First-principles data

Crystal; Symmetry; Case; Method; Result
PbSnI6; R3; sheet, 1 layer; r²SCAN+D3(BJ); "average nearest-neighbor distance ⟨dNN⟩ 2.933 Å; distance between the outermost atomic planes 3.448 Å; cell parameter a 7.634 Å"
rocksalt YP; No. 225; -; PBE; bulk modulus K 86 GPa
PtNiAl₂; No. 4; -; r2SCAN; computed energy gap 0.0 eV
Ga₃PAs₂ (10-10) surface; No. 186; d_slab = 3.4 Å; PBEsol; surface formation energy 0.5 J/m2